BaAu3Ga2 (P6/mmm, hexagonal), Pt on the Au site (Pt_{Au}), on 1 of 18 sublattice sites by PBEsol => density of states within about 0.4 eV of the Fermi level 0.431 states/eV per atom